First-principles data

FePtCu2 (space group I-4m2) by PBEsol → bulk modulus 199 GPa
Hf2ZnSi (space group P2_1/m, #11) by r2SCAN+SOC → computed band gap 0.00 eV
In4PAs3 (space group R-3m), (11-20) surface, 5.9 Å film by HSE06 → electronic density of states near the Fermi level (within about 0.2 eV) 0.526 states/eV per atom
fcc Fe (space group Fm-3m, #225), Au_Fe defect, 1 out of 27 by r²SCAN → cell length a 3.674 angstrom, average nearest-neighbor distance at the 12-coordinate dopant site 2.632 angstrom, lattice volume change on a per-atom basis 1.688 %